{"formula": "Be2SnSiSbAs3", "sg": "P1", "xc": "hybrid DFT (HSE06)", "direction-averaged hole mass mh (harmonic mean) [m_0]": 0.185, "mixing enthalpy with respect to I-4 Be2SnSiAs4 and I-4 Be2SnSiSb4 [meV/atom]": 21.63}
{"formula": "cubic yttrium hexaboride (YB6)", "sg": "Pm-3m", "case": "Pt_Y defect, sublattice concentration 1/4", "xc": "mBEEF", "ΔE_sub [eV]": 4.25}
{"formula": "hexagonal Mg2MnNi3(10-10)", "sg": "P63/mmc", "case": "8.4-Å-thick slab", "xc": "DFT-PBEsol", "vacuum work function [eV]": 3.97}
{"formula": "tetragonal Y4ScS4(1 0 1)", "sg": "I4/m", "case": "9.1-Å-thick slab", "xc": "TASK", "electronic DOS in a window of about ±0.2 eV centered on the Fermi energy [states/eV per atom]": 0.520}
{"formula": "monoclinic Hg2PCl2", "sg": "C2/m", "case": "C_P defect, sublattice concentration 1/6", "xc": "hybrid DFT (HSE06)", "theoretical max. energy gap near EF [eV]": 2.476, "theoretical highest occupied to lowest unoccupied eigenvalue gap [eV]": 0.000}
{"formula": "orthorhombic silver metagermanate (Ag2GeO3)", "sg": "Cmc21", "case": "(1 0 0) slab, 9.7-Å-thick slab", "xc": "MS-PBEl", "theoretical Eg^dir [eV]": 0.796}
{"formula": "trigonal Sn5Ge5Si6", "sg": "P3m1", "xc": "vdW-DF3-opt1", "theoretical highest occupied to lowest unoccupied eigenvalue gap [eV]": 0.000}
{"formula": "trigonal MgCd3S3Se", "sg": "P3m1", "case": "V_S[0] defect (site 1 of 3), 32 atoms per supercell", "xc": "DFT (r2SCAN)", "theoretical max. energy gap near EF [eV]": 1.781, "theoretical highest occupied to lowest unoccupied eigenvalue gap [eV]": 1.781}
{"formula": "tetragonal AuAg2Sn", "sg": "I-4m2", "case": "Pt_Ag defect (site 1 of 2), sublattice concentration 1/16", "xc": "PET-OMat-S (machine-learned potential)", "ΔE_sub [eV]": -0.38}
{"formula": "monoclinic Cu2BiF8", "sg": "C2/m", "xc": "rev-vdW-DF2", "average volume per atom [Å3/atom]": 13.6}
{"formula": "HoAu2", "sg": "I4/mmm", "case": "(001) surface, 9.0 Å film", "xc": "hybrid DFT (HSE06)", "vacuum work function [eV]": 4.68}
{"formula": "orthorhombic Ti3NbMn4", "sg": "Pmmm", "case": "Ta_Ti defect (14-fold site), sublattice concentration 1/12", "xc": "PET-OMAD-S (machine-learned potential)", "ΔE_sub [eV]": -0.11}
{"formula": "ScZr2In3", "sg": "Cmmm", "case": "(010) surface, 13.3 Å film", "xc": "DFT-PBEsol", "vacuum work function [eV]": 3.99}
{"formula": "Ta7Nb7V7C13P", "sg": "R3", "xc": "DFT-PBEsol", "electronic DOS in a window of about ±0.4 eV centered on the Fermi energy [states/eV per atom]": 0.472}
{"formula": "Mg3HgTeSe3", "sg": "R3m", "xc": "mBEEF", "electron effective mass [m_0]": 0.18}
{"formula": "monoclinic Cd3Zn2HgO6", "sg": "C2/m", "xc": "TM", "remark": "doubtful: it includes the strain energy of another functional's geometry", "mixing enthalpy with respect to R-3m CdHgO2 and R-3m CdZnO2 [meV/atom]": 27.97}